Computed values

| Compound | Space group | Theory | Directionally averaged coefficient of linear thermal expansion at 300 K from HSE06 within the full quasiharmonic approximation [×10⁻⁶ K⁻¹] |
|---|---|---|---|
| GaF3 | R-3c | fully quasi-harmonic phonons in HSE06 (with r²SCAN's k-mesh correction) | 23.8 |
| Sc3SeS2 | P-3m1, no. 164 | fully quasi-harmonic phonons in HSE06 (with r²SCAN's k-mesh correction) | 15.9 |